Crystal & System & Functional & Remark & Median excess energy of the other sites over the most stable one [eV] \\
\hline
one carbon atom introduced into the amorphous Ru$_{37}$Ta$_{37}$N$_{26}$ structure & mean over cells & r2SCAN on a learned potential's geometries & a learned potential made the glass; too high, as those sites weren't relaxed in DFT & 2.21 \\
one hydrogen atom introduced into the amorphous Ru$_{70}$Ta$_{30}$ structure & mean over cells & r2SCAN on a learned potential's geometries & a learned potential made the glass; too high, as those sites weren't relaxed in DFT & 0.53 \\
one nitrogen atom introduced into the amorphous Ru$_{37}$Ta$_{37}$N$_{26}$ structure & mean over cells & r2SCAN on a learned potential's geometries & a learned potential made the glass; too high, as those sites weren't relaxed in DFT & 2.00 \\